Computed values

Formula & Case & Functional & Remark & ¹⁷O NMR quadrupolar coupling parameter C_Q [MHz] & η (EFG) \\
\hline
amorphous In-Ga-Zn oxide (In:Ga:Zn = 2:3:1) & O atom (bonded to 2 In and 1 Ga; 3.96 Å from the defect) at an O vacancy holding one H (charge +1; as H on metal; the missing O was bonded to 2 In and 2 Ga; nearest metals Ga at 1.9 Å, Ga at 2.4 Å, In at 2.4 Å, In at 2.8 Å and In at 3.4 Å) & r2SCAN meta-GGA & such values missed their lab check; a learned potential made the glass & 3.89 & 0.65 \\